r²SCAN gives Ge2 Hf3 Zr1 (Fmm2, no. 42) a states at Fermi level with spin-orbit coupling of 0.42 per eV per atom.

r²SCAN gives Sc4MgCu5 (P4/mmm) a plasma frequency of 4.89 eV, a rms Fermi velocity of 4.98 ×10⁵ m/s, a resistivity times mean free path of 11.0 ×10⁻¹⁶ Ω m², a lowest plasma frequency of 4.59 eV, a highest plasma frequency of 5.03 eV and a resistivity times mean free path along best axis of 10.4 ×10⁻¹⁶ Ω m².

r²SCAN gives P2 S1 Sn1 Ti4 (P-6m2, no. 187) a field gradient Vzz (Sn) of -23.0 ×10²¹ V/m², a field gradient's asymmetry (Sn) of 0.00, a field gradient Vzz (P) of 0.61 ×10²¹ V/m², a field gradient's asymmetry (P) of 0.00, a field gradient Vzz (S) of 0.30 ×10²¹ V/m² and a field gradient's asymmetry (S) of 0.00.

r2SCAN+rVV10 predicts that Au1 Ge1 Te3 (C2/m, no. 12) has a permittivity at 633 nm (ε1) of 3.9 and a permittivity at 633 nm (ε2) of 16.

r2SCAN+rVV10 gives Ge1 K1 Rb1 Se3 (P-1, no. 2) a mean Bader basin volume (Rb) of 29.5 Å³, a mean Bader basin volume (K) of 22.5 Å³, a mean Bader basin volume (Ge) of 16.0 Å³ and a mean Bader basin volume (Se) of 41.8 Å³.

r2SCAN+U predicts that Sr2NbMoO6 (P21/c) has a bulk modulus of 169 GPa.

r2SCAN shifted to the HSE06 gap predicts that B3 In1 O6 (C2, no. 5) has a refractive index at long wavelengths of 1.60, an electronic permittivity of 2.57, a refractive index at 589 nm of 1.62, a birefringence at long wavelengths of 0.095, a birefringence at 589 nm of 0.099 and a Abbe number of 60.

r²SCAN predicts that N1 Ru1 V2 (P6_3/mmc, no. 194) has a unscreened plasma energy of free electrons of 4.55 eV, a least unscreened plasma energy over polarisations of 4.21 eV, a lowest plasmon of 12.13 eV, a plasmonic quality −ε1/ε2 at 633 nm of 0.04, a sunlight absorbed by an opaque piece of 32 % and a daylight through a 10 nm film of 9 %.

r²SCAN predicts that trinickel silicide (I4/mmm, no. 139) has a reflectance (450 nm) of 59 %, a reflectance (550 nm) of 63 %, a reflectance (633 nm) of 64 % and a reflectance (650 nm) of 65 %.

r2SCAN+U gives MnFe2(PO4)2·2H2O (P-1, no. 2) an electron mass (at 12° from c) of 9.8 m_e and an electron mass (at 17° from a) of 13 m_e.

r²SCAN gives As1 Cu3 S2 Se2 (Fmm2, no. 42) a plasma frequency of 1.30 eV, a rms Fermi velocity of 2.90 ×10⁵ m/s, a resistivity times mean free path of 88.6 ×10⁻¹⁶ Ω m², a lowest plasma frequency of 1.23 eV, a highest plasma frequency of 1.40 eV and a resistivity times mean free path along best axis of 77.0 ×10⁻¹⁶ Ω m².

r2SCAN+U gives Bi3FeO7 (P21) a hole mass (at 5° from c) of 1.1 m_e, a hole mass (along b) of 1.1 m_e and a hole mass (at 5° from the normal to the bc plane) of 8.1 m_e.

r2SCAN+rVV10 gives C5H6AgClN4O6 (P-1, no. 2) a field gradient Vzz (Ag) of -20.7 ×10²¹ V/m², a field gradient's asymmetry (Ag) of 0.20, a field gradient Vzz (Cl) of 0.33 ×10²¹ V/m², a field gradient's asymmetry (Cl) of 0.51, a quadrupole coupling size (Cl) of 0.661 MHz and a highest NQR line (Cl) of 0.345 MHz.

r²SCAN predicts that Au4 In3 (I4/mmm, no. 139) has a mean Bader basin volume (Au) of 22.3 Å³ and a mean Bader basin volume (In) of 17.7 Å³.

r²SCAN predicts that Ba2 O5 Ru1 (I4mm, no. 107) has a gap slope with pressure of -7.9 meV/GPa, a theoretical gap slope with log volume of 0.42 eV, a theoretical least direct gap slope with log volume of -0.02 eV and a hydrostatic bulk modulus of 53.2 GPa.

r²SCAN predicts that Ir5ZnAl4 (P4/mmm) has a volume of 13.4 Å³/atom.